Crystal, System, Theory, Remark, Result
atomic F adsorbed on α-cristobalite SiO2(101) with 4.9 single silanols per nm², "coverage 0.61 per nm², reacted: HF (with H from the surface, unbound)", ωB97M-V//r2SCAN+rVV10, the same calculation in r2SCAN+rVV10 missed its lab check; other products may be lower, "ΔE_ads, reactive, from the gas phase (exothermic < 0) -0.93 eV"
"otherwise clean Si(001)-2×1, with one Ge atom just under the site", "reaction GeH3* → GeH2* + H* (decomposition of an adsorbed fragment; the group's H moves to a surface Si atom that is two bonds from its site, and its Ge atom bonds to a surface Si atom that is three or more bonds from its site) at the two atoms of one dimer (Si-GeH3 and Si-H), 2.36 nm² cell", r2SCAN+rVV10, other bonds change too; the saddle covers only part of the step; the saddle may be that of another motion, change in activation barrier due to zero-point energy -0.10 eV